DFT results

Within r²SCAN+rVV10, the band of the Si-Si stretch of SiH2 bonded to C and Si (mixed with the motion of the slab's own bonds; one mode per cell) at the reacting site after the step SiH3CH3(g) → SiH2CH3* + H* (at the two atoms of one dimer (bare Si and bare Si)) on adsorbate-free Si(001)-(2x1) (computational cell 2.4 nm² in area) (remark: not checked against measurements; this method's intensities are noisy on Si and Ge, and weak ones by twofold or more; the product may have lower forms) is found to have an I_IR per cell (E ⊥ surface) of 0.7 km/mol. A Ga atom (bonded to 6 O; to 5 O without the defect; 2.49 Å from the defect) at interstitial H (charge -1; as a hydroxyl; nearest metals Ga at 2.4 Å, Ga at 2.5 Å, Zn at 2.5 Å, Zn at 2.7 Å and In at 2.9 Å) in low-density a-InGaZnO4 (ρ = 5.53 g/cm³) was studied in LAK on r²SCAN geometries (remark: such values missed their lab check; a learned potential made the glass; metals trap two of the electrons, and in HSE06 such forms are almost never as stable as charge +1; includes a lasting rearrangement of the glass), where its C_Q(⁷¹Ga) equals 17.8 MHz.